HSE run on rhombohedral lanthanum aluminate [R-3c, rhombohedral], Ca–H complex (Ca_La–H_i) finished: pairing energy for Ca_La^0 + H_i^1+ ⇌ (Ca_La-H_i)^1+ (positive if bound) = 0.37 eV, pairing energy for Ca_La^1- + H_i^1+ ⇌ (Ca_La-H_i)^0 (positive if bound) = 0.46 eV, pairing energy for Ca_La^1- + H_i^1- ⇌ (Ca_La-H_i)^2- (positive if bound) = -0.08 eV
HSE run on monoclinic hafnium oxide, Ba–C complex (Ba_Hf–C_O) (remark: the host may rearrange around Ba_Hf–C_O(+4); Ba_Hf–C_O(+4) may not be converged; the host may rearrange around C_O(+6); C_O(+6) may not be converged) finished: pairing energy for Ba_Hf^2- + C_O^6+ ⇌ (Ba_Hf-C_O)^4+ (positive if bound) = 4.23 eV
HSE run on monoclinic ZrO2 [P21/c], Cl on O's site next to Sr on Zr's site (remark: Cl_O–Sr_Zr(+1) is lower with its parts further apart; the host may rearrange around Sr_Zr(0)) finished: pairing energy for Cl_O^1+ + Sr_Zr^0 ⇌ (Cl_O-Sr_Zr)^1+ (positive if bound) = 0.59 eV
HSE run on α-Al2O3 [R-3c], Cl on O's site next to Hf on Al's site (remark: Cl_O–Hf_Al(0) is lower with its parts further apart) finished: pairing energy for Cl_O^1+ + Hf_Al^1- ⇌ (Cl_O-Hf_Al)^0 (positive if bound) = 0.70 eV
HSE run on silicon, Al–B complex (Al_Si–B_Si) finished: pairing energy for Al_Si^1- + B_Si^1- + 2 h⁺ ⇌ (Al_Si-B_Si)^0 (positive if bound) = 0.24 eV
r²SCAN run on α-quartz germanium dioxide [P3121, trigonal], F–P complex (F_O–P_Ge) (remark: F_O–P_Ge(0) has rearranged away from the named sites) finished: pairing energy for F_O^1- + P_Ge^1+ ⇌ (F_O-P_Ge)^0 (positive if bound) = 0.51 eV
HSE run on 4H-silicon carbide, Al–B complex (Al_Si–B_C) finished: pairing energy for p-type limit, E_F = E_v (positive if bound) = 1.29 eV, pairing energy for E_F = E_v + E_g/2 (positive if bound) = -0.68 eV, pairing energy for n-type limit, E_F = E_c (positive if bound) = -1.02 eV, pairing energy for neutral defects (positive if bound) = 1.06 eV
HSE run on h-boron nitride, C–vacancy complex (C_N–Vac_N) (remark: C_N–v_N(0) is lower with its parts further apart) finished: pairing energy for E_F = E_v + E_g/2 (positive if bound) = 1.55 eV, pairing energy for neutral defects (positive if bound) = 2.47 eV
HSE run on sinoite (disilicon dinitride oxide), C–O complex (C_N–O_N) (remark: some electrons of O_N(-3) may be the host's own) finished: pairing energy for n-type limit, E_F = E_c (positive if bound) = -1.16 eV
r²SCAN run on quartz (silica) [P3221, trigonal], Al–C complex (Al_Si–C_O) finished: pairing energy for Al_Si^1- + C_O^2+ ⇌ (Al_Si-C_O)^1+ (positive if bound) = 2.90 eV
r²SCAN run on gallium arsenide, Ga–Se complex (Ga_As–Se_As) finished: pairing energy for Ga_As^0 + Se_As^1+ ⇌ (Ga_As-Se_As)^1+ (positive if bound) = 0.13 eV, pairing energy for Ga_As^1- + Se_As^1+ ⇌ (Ga_As-Se_As)^0 (positive if bound) = 0.35 eV, pairing energy for Ga_As^2- + Se_As^1+ ⇌ (Ga_As-Se_As)^1- (positive if bound) = 0.57 eV
HSE run on germanium, Al–Ga complex (Al_Ge–Ga_Ge) finished: pairing energy for p-type limit, E_F = E_v (positive if bound) = -0.35 eV, pairing energy for neutral defects (positive if bound) = -0.35 eV
HSE run on 2H-molybdenum disulfide [P63/mmc, hexagonal], Nb–P complex (Nb_Mo–P_S) finished: pairing energy for Nb_Mo^1- + P_S^1- + 2 h⁺ ⇌ (Nb_Mo-P_S)^0 (positive if bound) = -0.10 eV, pairing energy for Nb_Mo^1- + P_S^1- + h⁺ ⇌ (Nb_Mo-P_S)^1- (positive if bound) = -0.20 eV
HSE run on beta-Ga2O3 [C2/m], Zr on Ga's site next to a vacancy of O finished: pairing energy for n-type limit, E_F = E_c (positive if bound) = -0.40 eV, pairing energy for neutral defects (positive if bound) = -0.40 eV
r²SCAN run on ZrSiO4 [I41/amd], La on Zr's site next to La on Zr's site finished: pairing energy for La_Zr^0 + La_Zr^0 ⇌ (La_Zr-La_Zr)^0 (positive if bound) = 0.13 eV, pairing energy for La_Zr^1- + La_Zr^1- ⇌ (La_Zr-La_Zr)^2- (positive if bound) = -0.25 eV
HSE run on 2H-tungsten diselenide, P–Re complex (P_Se–Re_W) (remark: the donor level of Re_W is probably too deep) finished: pairing energy for n-type limit, E_F = E_c (positive if bound) = 0.17 eV
HSE run on 2H-WS2 [P63/mmc], Nb on W's site next to interstitial H finished: pairing energy for n-type limit, E_F = E_c (positive if bound) = -0.09 eV
HSE run on cubic diamond (carbon), As–Ge complex (As_C–Ge_C) finished: pairing energy for As_C^0 + Ge_C^0 ⇌ (As_C-Ge_C)^0 (positive if bound) = -1.85 eV
HSE run on α-tin monoxide [P4/nmm, tetragonal], F–Y complex (F_O–Y_Sn) (remark: F_O–Y_Sn(0) has rearranged away from the named sites) finished: pairing energy for E_F = E_v + E_g/2 (positive if bound) = 0.20 eV